Simulation summary

## low-density a-InGaZnO4 model with ρ = 5.24 g·cm⁻³, O atom (bonded to 1 In, 1 Ga and 1 Zn; 2.90 Å from the defect) at an O vacancy holding two H (charge +2; as one H on metal and a hydroxyl; the missing O was bonded to 2 In and 2 Zn; nearest metals In at 2.0 Å, In at 2.2 Å, Zn at 2.2 Å, Zn at 2.3 Å and Ga at 3.4 Å)
DFT-r2SCAN results
remark: not checked against measurements; a learned potential made the glass; without the cell's charged background, about 0.2 eV higher per unit of positive charge; with the core hole its sign may differ
initial-state O 1s binding-energy shift (relative to its element's mean in the defect-free film): 0.23 eV
initial-state O 1s binding-energy shift (relative to the same atom without the defect): 0.28 eV